First-principles data

| formula | symmetry | method | remark | mean electron mass [m_e] |
|---|---|---|---|---|
| ScGa₂AlN₄ | P3m1 | OFR2 | - | 0.23 |
| Na2MgSiTe4 | I-4 | DFT (PBEsol) | - | 0.63 |
| Ga₂Al₃As₃Sb₂ | Imm2 | r2SCAN meta-GGA | - | 0.13 |
| B₂Al₂PSb₂As | C2 | r2SCAN-L | - | 0.22 |
| CuAuV₂O₆ | R3 | BLYP | - | 2.51 |
| K₂HfTeO₆ | Fm-3m | r2SCAN-L | - | 0.45 |
| CoAg3C6P6 | P-31m | DFT (PBEsol) | doubtful | 0.97 |
| Cu₂ZnI₄ | I-42m | DFT (PBEsol) | - | 0.21 |
| Mg₂PbSnSe₄ | Pmm2 | r2SCAN+rVV10 | - | 0.21 |
| HgAs2 | Pna21 | HSE06 hybrid DFT | - | 0.14 |
| BeZn₃TeS₃ | R3m | DFT (PBEsol) | - | 0.24 |
| BeCdZnS₃ | Cm | r2SCAN meta-GGA | - | 0.24 |